When LaCuP2 in P4/nmm is calculated with r2SCAN, the Cu–P nearest-neighbor distance is 2.38 Å, the P–P nearest-neighbor distance is 2.72 Å and the La–P nearest-neighbor distance is 3.02 Å.
We ran r2SCAN on CoRh2Pt in I-4m2 and found that its Co–Pt nearest-neighbor distance is 2.67 Å, its Co–Rh nearest-neighbor distance is 2.67 Å and its Rh–Rh nearest-neighbor distance is 2.67 Å.
When Pt5Cu3 in Cmmm is calculated with r2SCAN, the Pt–Cu nearest-neighbor distance is 2.63 Å and the Pt–Pt nearest-neighbor distance is 2.70 Å.
We ran r2SCAN+rVV10 on KUH2Cl8 in P-1 and found that its H–Cl nearest-neighbor distance is 1.30 Å, its U–Cl nearest-neighbor distance is 2.49 Å and its K–Cl nearest-neighbor distance is 3.14 Å.